DFT results

According to PET-OMat-S (machine-learned potential), In4BP2Sb3 (space group C2) has a min. optical phonon freq. at Γ (imag. as negative) of -29.84 1/cm.

According to GW (G0W0@r2SCAN), HAlS2 (space group Pmn2_1) (remark: doubtful) has a reflectance R at λ = 589 nm of 14.23 %, a 589 nm refractive index of 2.212 and an Im(ñ) at 589 nm of 0.000.

According to r2SCAN meta-GGA, Hf2PdSi2 (space group C2/m) has a ΔEf of -0.89 eV atom⁻¹.

According to DFT (PBEsol), NaTaS3 (space group Pnma) (at 3 GPa) has a ρ of 5.231 g/cc, a ⟨dNN⟩ of 2.422 Å and an average distance from the S site to its first coordination shell of 2.541 Å.